{"compound": "Cu2 Se3 Si1", "space_group": "Cmc21", "method": "DFT (r2SCAN)", "hole effective mass mh* harmonically averaged over directions [m_0]": 0.661}
{"compound": "Ba6Au3SbAs2", "space_group": "Immm", "method": "MGGAC", "remark": "doubtful", "hole effective mass mh* harmonically averaged over directions [m_0]": 0.532}
{"compound": "Cu1 Na1 P1 Rb1", "space_group": "P21/m", "method": "hybrid DFT (HSE06)", "hole effective mass mh* harmonically averaged over directions [m_0]": 1.362}
{"compound": "As2 P2 Pd4 Zr3", "space_group": "I-42m", "method": "hybrid DFT (HSE06)", "hole effective mass mh* harmonically averaged over directions [m_0]": 0.276}
{"compound": "Cs1 K3 N8 V4", "space_group": "P-4m2", "method": "DFT-PBEsol", "remark": "doubtful", "hole effective mass mh* harmonically averaged over directions [m_0]": 0.258}
{"compound": "ordered SrS0.25Se0.75", "space_group": "P2/c", "method": "vdW-DF3-opt1", "hole effective mass mh* harmonically averaged over directions [m_0]": 0.445}
{"compound": "H1 I2 K1", "space_group": "I4/mcm", "method": "AM05", "hole effective mass mh* harmonically averaged over directions [m_0]": 0.787, "GH [GPa]": 4.07, "Young's modulus (Voigt–Reuss–Hill average) [GPa]": 10.38, "elastic tensor component C11 [GPa]": 15.28, "elastic tensor component C12 [GPa]": 9.64, "elastic tensor component C13 [GPa]": 3.16}
{"compound": "HfS2", "space_group": "C2/m", "method": "rVV10", "hole effective mass mh* harmonically averaged over directions [m_0]": 0.773, "GH [GPa]": 21.09, "Young's modulus (Voigt–Reuss–Hill average) [GPa]": 53.64, "Poisson's ratio (Voigt–Reuss–Hill average)": 0.272}
{"compound": "H4 K1 Mg1 Rb1", "space_group": "I4mm", "method": "DFT-PBEsol", "remark": "doubtful", "hole effective mass mh* harmonically averaged over directions [m_0]": 1.409}
{"compound": "aluminium arsenate", "space_group": "P21", "method": "DFT (r2SCAN)", "remark": "doubtful", "hole effective mass mh* harmonically averaged over directions [m_0]": 3.510}
{"compound": "Bi4 Cl3 I1 Se4", "space_group": "Pm", "method": "DFT (r2SCAN)", "hole effective mass mh* harmonically averaged over directions [m_0]": 2.025}
{"compound": "Ag1 Al1 S4 Zn2", "space_group": "I-42m", "method": "hybrid DFT (HSE06)", "hole effective mass mh* harmonically averaged over directions [m_0]": 0.698}
{"compound": "RbK2P", "space_group": "Fm-3m", "method": "hybrid DFT (HSE06)", "remark": "doubtful", "hole effective mass mh* harmonically averaged over directions [m_0]": 1.118}
{"compound": "Li1 Na1 O6 Te1 Ti1", "space_group": "R3", "method": "DFT (r2SCAN)", "hole effective mass mh* harmonically averaged over directions [m_0]": 3.701, "mixing energy relative to Na2TiTeO6 and Li2TiTeO6 in the R3 structure [meV per atom]": 4.695}
{"compound": "Al4 Mg1 O8 Zn1", "space_group": "Amm2", "method": "PBEsol+D3(BJ)", "hole effective mass mh* harmonically averaged over directions [m_0]": 1.957}
{"compound": "Al3 C3 Ga1", "space_group": "Pm", "method": "HLE16", "hole effective mass mh* harmonically averaged over directions [m_0]": 0.677, "median optical transition energy [eV]": 5.912}
{"compound": "Ga1 In7 S3 Se5", "space_group": "Pm", "system": "sheet, 2 layers", "method": "r²SCAN+rVV10", "hole effective mass mh* harmonically averaged over directions [m_0]": 3.592}
{"compound": "Ac1 Na1 Pb2 S2 Se2", "space_group": "Imm2", "method": "DFT (r2SCAN)", "hole effective mass mh* harmonically averaged over directions [m_0]": 0.319, "mixing energy relative to NaAcPb2S4 and NaAcPb2Se4 in the I-4m2 structure [meV per atom]": 6.873}
{"compound": "Al1 As3 B1 Ga1", "space_group": "Pm", "method": "DFT (r2SCAN)", "hole effective mass mh* harmonically averaged over directions [m_0]": 0.192}
{"compound": "Hg1 Mg1 Pb2 S2 Se2", "space_group": "P2/m", "method": "HLE17", "hole effective mass mh* harmonically averaged over directions [m_0]": 0.606}
{"compound": "Cd1 Mg1 S1 Se2 Zn1", "space_group": "C2", "method": "DFT (r2SCAN)", "hole effective mass mh* harmonically averaged over directions [m_0]": 0.425}
{"compound": "Br4 H2 Li1 Rb1", "space_group": "I222", "method": "TASK", "remark": "doubtful", "hole effective mass mh* harmonically averaged over directions [m_0]": 1.264}
{"compound": "Ca4 Mg1 S2 Te3", "space_group": "Imm2", "method": "DFT (r2SCAN)", "hole effective mass mh* harmonically averaged over directions [m_0]": 0.570}
{"compound": "InAl2Se3", "space_group": "C2/m", "method": "r²SCAN+D3(BJ)", "hole effective mass mh* harmonically averaged over directions [m_0]": 1.148}
{"compound": "yttrium orthoaluminate", "space_group": "Pmc21", "method": "r²SCAN+D3(BJ)-ATM", "remark": "doubtful", "hole effective mass mh* harmonically averaged over directions [m_0]": 1.517}
{"compound": "ordered Rb0.5K0.5Au", "space_group": "Amm2", "method": "DFT (r2SCAN)", "hole effective mass mh* harmonically averaged over directions [m_0]": 0.309}
{"compound": "Ca1 Li4 Sb2", "space_group": "R-3m", "method": "DFT-PBEsol", "hole effective mass mh* harmonically averaged over directions [m_0]": 0.266, "GH [GPa]": 28.04, "Young's modulus (Voigt–Reuss–Hill average) [GPa]": 65.78, "elastic tensor component C11 [GPa]": 83.46, "elastic tensor component C12 [GPa]": 13.72}
{"compound": "Ag1 Al1 Mg2 S4", "space_group": "I-42m", "method": "DFT-PBEsol", "hole effective mass mh* harmonically averaged over directions [m_0]": 1.796, "GH [GPa]": 19.46, "Young's modulus (Voigt–Reuss–Hill average) [GPa]": 53.05, "elastic tensor component C11 [GPa]": 81.39, "elastic tensor component C12 [GPa]": 58.11}
{"compound": "Al1 In1 Mg1 Te4", "space_group": "Ama2", "method": "hybrid DFT (HSE06)", "hole effective mass mh* harmonically averaged over directions [m_0]": 0.426, "mixing energy relative to MgAl2Te4 and MgIn2Te4 in the Ama2 structure [meV per atom]": 6.126}
{"compound": "As2 Ba3 Bi1 Na3", "space_group": "P-62m", "method": "DFT-PBEsol", "hole effective mass mh* harmonically averaged over directions [m_0]": 0.229, "GH [GPa]": 21.70, "Young's modulus (Voigt–Reuss–Hill average) [GPa]": 52.71, "elastic tensor component C11 [GPa]": 53.23, "elastic tensor component C12 [GPa]": 14.91}
{"compound": "Al5 Sb3 Se3", "space_group": "Pmm2", "method": "DFT-PBEsol", "hole effective mass mh* harmonically averaged over directions [m_0]": 0.261}
{"compound": "Cl4 Mg4 Se1 Te1", "space_group": "C2/m", "method": "MS-B86bl", "hole effective mass mh* harmonically averaged over directions [m_0]": 0.399}